Simulation summary

yellow-phase rubidium lead iodide(010) surface, 9.5 Å film / DFT (PBEsol) / mean nearest-neighbour distance: 3.154 Å / separation of the film's two opposite outermost atomic planes: 7.477 Å / shortest interatomic distance d_min: 2.997 Å
Nb2C in P-3m1, (10-10) surface, 16.3 Å film / DFT (PBE) / mean nearest-neighbour distance: 2.172 Å / separation of the film's two opposite outermost atomic planes: 14.90 Å / shortest interatomic distance d_min: 2.102 Å
ordered Sc0.75Al0.25N(11-20) surface in R-3m, rhombohedral, 7.8 Å film / DFT (PBE) / mean nearest-neighbour distance: 2.079 Å / separation of the film's two opposite outermost atomic planes: 6.243 Å / shortest interatomic distance d_min: 1.943 Å
La3Mg in Pm-3m, (111) surface, 5.8 Å film / DFT (PBEsol) / mean nearest-neighbour distance: 3.333 Å / separation of the film's two opposite outermost atomic planes: 2.789 Å / shortest interatomic distance d_min: 3.333 Å
intermetallic CaAg(100) surface in Cmcm, orthorhombic, 4.1 Å film / DFT (PBE) / mean nearest-neighbour distance: 2.965 Å / separation of the film's two opposite outermost atomic planes: 2.182 Å / shortest interatomic distance d_min: 2.864 Å
demicheleite-(I) (bismuth sulfoiodide) in Pnma, orthorhombic, (010) surface, 6.2 Å film / r2SCAN meta-GGA / mean nearest-neighbour distance: 2.704 Å / separation of the film's two opposite outermost atomic planes: 4.261 Å / shortest interatomic distance d_min: 2.396 Å
Ge2Sb2S5 in P-3m1, trigonal, sheet, 1 layer / rev-vdW-DF2 / mean nearest-neighbour distance: 2.688 Å / vertical distance between the top and bottom atoms: 12.81 Å / lattice parameter a: 3.865 Å
wurtzite zinc oxide(10-10) surface, 8.5 Å film / DFT (PBE) / mean nearest-neighbour distance: 1.925 Å / separation of the film's two opposite outermost atomic planes: 6.655 Å / shortest interatomic distance d_min: 1.867 Å
Pt2AgZn in P4/mmm, (110) surface, 4.0 Å film / DFT (PBE) / mean nearest-neighbour distance: 2.686 Å / separation of the film's two opposite outermost atomic planes: 2.485 Å / shortest interatomic distance d_min: 2.622 Å
hexagonal gallium telluride, sheet, 2 layers / PBE+D3(BJ) / mean nearest-neighbour distance: 2.564 Å / vertical distance between the top and bottom atoms: 13.39 Å / average interlayer spacing: 8.366 Å
NbSiC2(11-20) surface in R3m, rhombohedral, 4.8 Å film / DFT (PBE) / mean nearest-neighbour distance: 1.894 Å / separation of the film's two opposite outermost atomic planes: 3.342 Å / shortest interatomic distance d_min: 1.824 Å
ordered Cd0.5Zn0.5S(10-10) surface in P6_3mc, hexagonal, 10.4 Å film / DFT (PBE) / mean nearest-neighbour distance: 2.364 Å / separation of the film's two opposite outermost atomic planes: 9.448 Å / shortest interatomic distance d_min: 2.284 Å